Simulation summary

r²SCAN ΔSCF on r²SCAN+rVV10 geometries run on bare Rh(111), surface Rh atom (bonded to 9 Rh, and to N of the adsorbate; 0.2 Å above the adsorbate-free surface's top heavy atom) beside reacted N2O (split into N2 (on Rh) and O (on Rh)), coverage 1.01 per nm² (remark: other products may be lower) finished: core-level Rh 3d5/2 binding energy (from the Fermi level, calibrated to one measured line) = 307.34 eV, core-level Rh 3d5/2 binding-energy shift (relative to the substrate's own line) = 0.12 eV, initial-state part of the Rh 3d5/2 shift (relative to the substrate's own line) = -0.09 eV, final-state (screening) part of the Rh 3d5/2 shift (relative to the substrate's own line) = 0.21 eV